According to hybrid DFT (HSE06), rhombohedral Rb₃YCl₆ [R3̄] has an E_form of -2.31 eV atom⁻¹.
At the r2SCAN+rVV10 level, tetragonal Pb₂FeO₂F₂ [I4/mmm] shows an E_form of -1.75 eV atom⁻¹.
According to DFT (PBEsol), monoclinic Mn₂FeCo₃Si₆ [C2/m] has an E_form of -0.59 eV atom⁻¹.
At the r2SCAN+SOC level, PtPd2Al [I4/mcm] (remark: doubtful: it includes the strain energy of another functional's geometry) shows an E_form of -0.67 eV atom⁻¹.
At the rVV10 level, rhombohedral Pb₂BiNbO₆ [R3] shows an E_form of -1.86 eV atom⁻¹.
According to PET-MAD-S 1.6 (machine-learned potential), monoclinic LiAgLuBiTe₄ [P2/m] has an E_form of -0.81 eV atom⁻¹.
Experiment gives Ca3WO6 (P21/c) a formation enthalpy of -2930.5 kJ/mol, or -3.0372 eV/atom (298 K). At the DFT (r2SCAN) level, Ca3WO6 [C2/m] shows an E_form of -3.02 eV atom⁻¹.
According to PET-OMAD-S (machine-learned potential), rhombohedral W₂Si₃C₅ [R3m] has an E_form of 0.12 eV atom⁻¹.
At the PET-OMat-S (machine-learned potential) level, orthorhombic CaZn₃S₂Se₂ [Amm2] shows an E_form of -0.97 eV atom⁻¹.
According to DFT (PBEsol), orthorhombic ScLu₂TaO₇ [Cmcm] has an E_form of -3.34 eV atom⁻¹.
Experiment gives ZrZn2 (Fd-3m) a formation enthalpy of -0.512 eV/atom (298 K). At the DFT (r2SCAN) level, hexagonal ZrZn₂ [P6₃/mmc] shows an E_form of -0.27 eV atom⁻¹.
At the hybrid DFT (HSE06) level, tetragonal NbMoRhAl [P4mm] (remark: doubtful: it includes the strain energy of another functional's geometry) shows an E_form of -0.46 eV atom⁻¹.